DFT results

Calculations on Zr4Ni (space group I4/mmm, tetragonal) with LDA yield a calculated band gap of 0.0 eV.
With DD-r2SCANH, we obtain for orthorhombic CsPbBr3 (space group Pnma) (-2% uniaxial strain along [001]) a calculated band gap of 4.6 eV.
With LDA, we obtain for Sc2MnCuC (space group P4/mmm, tetragonal) (remark: not the ground state) a calculated band gap of 0.0 eV.
With LDA, we obtain for CoPt7Si2 (space group I4/mmm) a calculated band gap of 0.0 eV.
With PBEsol, we obtain for Cd2Al (space group Immm, orthorhombic) a calculated band gap of 0.0 eV.
Calculations on Y3Sc3C2 (space group C2/m, monoclinic) (C2/m-type order, 61% pairs of dissimilar atoms) with HSE06 yield a calculated band gap of 0.0 eV.
With r²SCAN, we obtain for Ga4SbBi3 (space group P-43m) a calculated band gap of 0.0 eV.
With r2SCAN-L, we obtain for B2PAs (space group R3m, rhombohedral) ((10-10) biaxial strain, ε = +2.4%) a calculated band gap of 1.0 eV.
Calculations on GeSe (space group P63/mmc) (+2.4% biaxial strain in the (10-10) plane) with PBEsol yield a calculated band gap of 0.0 eV. Measurements on unstrained GeSe (orthorhombic distorted rocksalt, Pnma) find a band gap of 1.1 eV.
With HSE06, we obtain for Be2SnGePAs3 (space group P1, triclinic) (with the lattice vectors of Be2SnPbPAs3) a calculated band gap of 1.4 eV.
Calculations on V2MoS4Se2 (space group P-6m2, hexagonal) (with the lattice vectors of W2MoS4Se2) with r2SCAN+rVV10 (remark: doubtful: the gap is so narrow that the bands may be crossed or inverted) yield a calculated band gap of 0.0 eV.
With r2SCANh, we obtain for Zn2Al2S2Se3 (space group P-3m1, trigonal) a calculated band gap of 1.4 eV.
Calculations on Ge6O (space group P-31m, trigonal) with HSE06 yield a calculated band gap of 0.0 eV.
Calculations on Cu2MnCl4 (space group I-4, tetragonal) with GW (G0W0@HSE06) yield a calculated band gap of 3.7 eV.
With PBEsol, we obtain for LuCu2Si (space group Cmcm, orthorhombic) ((100) biaxial strain, ε = -1%) a calculated band gap of 0.0 eV.
Calculations on Ca2Ni3Ga (space group R-3m, rhombohedral) with BEEF-vdW yield a calculated band gap of 0.0 eV.
Calculations on HfTiNbSn (space group P4mm, tetragonal) with HSE06 yield a calculated band gap of 0.0 eV.
With HISS, we obtain for Ga2AsSb (space group P3m1) (on the lattice of Ga2PSb) a calculated band gap of 0.5 eV. Experimentally, unstrained GaAs0.5Sb0.5 (alloy, F-43m) has a band gap of 0.81 eV.
With HSE06, we obtain for VTaS4 (space group Pnc2) a calculated band gap of 0.0 eV.
Calculations on Cu2CdGeTe4 (space group I-4, tetragonal) with LDA yield a calculated band gap of 0.0 eV.
With SOGGA, we obtain for Ti4Cu3 (space group I4/mmm, tetragonal) a calculated band gap of 0.0 eV.
Calculations on In2ZrCl6 (space group R-3, rhombohedral) with DSH yield a calculated band gap of 4.3 eV.
With CAM-B3LYP, we obtain for Cs2TlCl3 (space group Immm, orthorhombic) (with the lattice vectors of Cs2TlBr3) a calculated band gap of 7.9 eV.
With MS1, we obtain for Y3AlTe6 (space group R-3, rhombohedral) (under 4 GPa) a calculated band gap of 0.4 eV.